Calculated properties

| compound | symmetry | method | longitudinal speed of sound in a polycrystal [km/s] | transverse speed of sound in a polycrystal [km/s] | elastic Debye temperature [K] |
|---|---|---|---|---|---|
| Rb2Au2IBr5 | P1 | GGA-PBEsol | 1.987 | 0.956 | 99.28 |
| In4SbAsP2 | P-42m | PET-OMAD-S (machine-learned potential) | 4.090 | 2.202 | 240.3 |